## moly disilicide, (101)-oriented slab, around 12 Å in thickness
DFT (PBEsol) results
a: 3.190 Å
cell parameter along the b axis: 8.447 Å
avg. NN distance rNN: 2.546 Å
thickness between the outermost atoms: 10.52 Å

## Pd₄Zn₂GaSn (No. 123), cadmium on the zinc site (Cd_Zn) (14-fold site), 1/8 substitution
DFT (r2SCAN) results
a: 4.324 Å
c lattice constant: 6.522 Å
mean dopant–neighbour distance over the 14 closest atoms: 2.962 Å
change in average atomic volume: 1.280 %

## Ta2MoO6 (P42/mnm)
DFT (r2SCAN) results
a: 4.942 Å
c lattice constant: 8.534 Å
mass density: 8.826 g/cm3
avg. NN distance rNN: 2.010 Å
shortest interatomic distance d_min: 1.980 Å

## SnSb₂Te₄ (No. 166), platinum on the tin site (Pt_Sn), 1/4 substitution
r2SCAN+rVV10 results
a: 4.291 Å
c lattice constant: 41.10 Å
mean dopant–neighbour distance over the 6 closest atoms: 2.833 Å
change in average atomic volume: -4.192 %

## copper(II) metasilicate (No. 11), tin on the copper site (Sn_Cu), 1/6 substitution
r2SCAN+rVV10 results
remark: not the ground state
a: 2.874 Å
cell parameter along the b axis: 9.104 Å
c lattice constant: 4.468 Å
mean dopant–neighbour distance over the 4 closest atoms: 1.983 Å
change in average atomic volume: 3.864 %

## ScHfPt4Si2 (Amm2), Ge substituting for Si (next to 3 Hf and 6 Pt), 12.5% Ge
DFT (r2SCAN) results
a: 6.926 Å
cell parameter along the b axis: 3.789 Å
c lattice constant: 9.738 Å
mean dopant–neighbour distance over the 9 closest atoms: 2.636 Å
change in average atomic volume: 0.603 %

## Hg3ZnTe4 (Pc)
DFT (r2SCAN) results
a: 7.914 Å
cell parameter along the b axis: 9.141 Å
c lattice constant: 7.896 Å
mass density: 7.253 g/cm3
avg. NN distance rNN: 2.748 Å
lattice angle β of the conventional cell: 109.3 deg

## BeZnTe₂ (No. 156), indium on the zinc site (In_Zn), 1/9 substitution
DFT (r2SCAN) results
a: 4.168 Å
c lattice constant: 6.947 Å
mean dopant–neighbour distance over the 4 closest atoms: 2.851 Å
change in average atomic volume: 2.074 %

## V₆MnIn (No. 200)
DFT (r2SCAN) results
a: 4.782 Å

## Cd₂Zn₄S₃Se₃ (No. 156)
DFT (r2SCAN) results
a: 3.992 Å
c lattice constant: 19.97 Å

## GaAl₅As₃Sb₃ (No. 156), sulfur on the arsenic site (S_As) (next to 1 Al and 3 Ga), 1/12 substitution
DFT (r2SCAN) results
a: 4.210 Å
c lattice constant: 20.45 Å
mean dopant–neighbour distance over the 4 closest atoms: 2.521 Å
change in average atomic volume: 0.218 %

## ZrTi4Mn (C2/m), Ta substituting for Zr, 25% Ta
DFT (r2SCAN) results
a: 9.571 Å
cell parameter along the b axis: 4.480 Å
c lattice constant: 5.512 Å
mean dopant–neighbour distance over the 14 closest atoms: 2.942 Å
change in average atomic volume: -1.462 %

## Ti₁₀CuSb₅ (No. 5)
DFT (r2SCAN) results
a: 11.70 Å
cell parameter along the b axis: 10.47 Å
c lattice constant: 5.219 Å

## ordered In₀.₄Ga₀.₆P₀.₂As₀.₈ (No. 8)
DFT (r2SCAN) results
a: 13.62 Å
cell parameter along the b axis: 4.091 Å
c lattice constant: 10.04 Å

## GeSi₅ (No. 25), boron on the silicon site (B_Si) (site 3 of 7), 2.5% B doping
DFT (r2SCAN) results
a: 3.842 Å
cell parameter along the b axis: 11.57 Å
c lattice constant: 5.446 Å
mean dopant–neighbour distance over the 4 closest atoms: 2.104 Å
change in average atomic volume: -1.801 %

## CoNi₂Si₆ (No. 12), arsenic on the silicon site (As_Si) (4-fold site), 1/24 substitution
DFT (r2SCAN) results
a: 5.367 Å
cell parameter along the b axis: 5.361 Å
c lattice constant: 8.491 Å
mean dopant–neighbour distance over the 4 closest atoms: 2.362 Å
change in average atomic volume: 1.333 %

## chalcopyrite AgAlS2 (I-42d), Mo substituting for Ag, 1 in 8
hybrid DFT (HSE06) results
a: 5.744 Å
c lattice constant: 10.39 Å
mean dopant–neighbour distance over the 4 closest atoms: 2.586 Å
change in average atomic volume: 0.134 %

## Zr6NbAu (C2/m), In substituting for Au, 1 in 4
DFT (r2SCAN) results
a: 6.718 Å
cell parameter along the b axis: 6.716 Å
c lattice constant: 8.378 Å
mean dopant–neighbour distance over the 8 closest atoms: 3.023 Å
change in average atomic volume: 0.760 %

## rock-salt lead(II) selenide, phosphorus on the lead site (P_Pb), 1/16 substitution
DFT (r2SCAN) results
a: 6.182 Å
mean dopant–neighbour distance over the 6 closest atoms: 2.992 Å
change in average atomic volume: 0.200 %

## Ag₂In₆Sn (No. 8)
DFT (r2SCAN) results
a: 16.51 Å
cell parameter along the b axis: 3.191 Å
c lattice constant: 9.258 Å

## NpPt (No. 63)
DFT (PBEsol) results
a: 3.910 Å
cell parameter along the b axis: 10.29 Å
c lattice constant: 4.234 Å
mass density: 16.85 g/cm3
avg. NN distance rNN: 2.784 Å
shortest interatomic distance d_min: 2.784 Å

## Sc₃ZrGe₂C₂ (No. 156), magnesium on the scandium site (Mg_Sc) (site 1 of 3), 1/12 substitution
DFT (r2SCAN) results
a: 3.335 Å
c lattice constant: 13.80 Å
mean dopant–neighbour distance over the 3 closest atoms: 2.329 Å
change in average atomic volume: 0.011 %

## magnesium indium selenide (No. 111)
DFT (r2SCAN) results
a: 5.817 Å
c lattice constant: 5.940 Å

## TiTa₅ (No. 11)
DFT (r2SCAN) results
a: 5.733 Å
cell parameter along the b axis: 4.653 Å
c lattice constant: 8.532 Å

## CrPt7 (Fm-3m), Fe substituting for Pt (next to 12 Pt), 14.3% Fe
DFT (PBEsol) results
a: 7.722 Å
mean dopant–neighbour distance over the 12 closest atoms: 2.730 Å
change in average atomic volume: -2.730 %

## tantalum triselenide (No. 11), platinum on the tantalum site (Pt_Ta) (site 2 of 2), 1/8 substitution
r2SCAN+rVV10 results
a: 9.889 Å
cell parameter along the b axis: 3.497 Å
c lattice constant: 10.54 Å
change in average atomic volume: 0.331 %

## CdIn2SnAs4 (I-42m), Ga substituting for Sn, 1 in 4
DFT (r2SCAN) results
a: 6.080 Å
c lattice constant: 12.12 Å
mean dopant–neighbour distance over the 4 closest atoms: 2.474 Å
change in average atomic volume: -1.623 %

## Mg₂InBi (No. 123)
DFT (r2SCAN) results
a: 4.865 Å
c lattice constant: 4.210 Å

## GaSe (P-6m2), Sn substituting for Se (site 1 of 2), 1 in 16
r2SCAN+D3(BJ) results
a: 3.745 Å
c lattice constant: 16.43 Å
mean dopant–neighbour distance over the 3 closest atoms: 2.781 Å
change in average atomic volume: 1.660 %

## In₅GaP₅As (No. 156), carbon on the phosphorus site (C_P) (site 4 of 5), 1/20 substitution
DFT (r2SCAN) results
a: 4.114 Å
c lattice constant: 20.29 Å
mean dopant–neighbour distance over the 4 closest atoms: 2.224 Å
change in average atomic volume: -1.939 %

## NpB₂C (No. 166), fluorine on the boron site (F_B), 1/12 substitution
DFT (PBEsol) results
a: 6.636 Å
c lattice constant: 10.51 Å
average distance from the dopant site to its nearest neighbor: 1.493 Å
change in average atomic volume: 3.554 %

## CsNpCuS₃ (No. 63), cobalt on the copper site (Co_Cu), 1/6 substitution
DFT (PBEsol) results
remark: doubtful
a: 3.902 Å
cell parameter along the b axis: 15.12 Å
c lattice constant: 10.06 Å
mean dopant–neighbour distance over the 4 closest atoms: 2.230 Å
change in average atomic volume: -0.543 %